{"compound": "Ruddlesden-Popper phase Ba₃Sn₂O₇", "system": "at zero stress", "method": "GGA-PBEsol", "remark": "not checked against measurements", "energy relative to 2 perovskite BaSnO3 + 1 rock-salt BaO [meV per formula unit]": -509.5}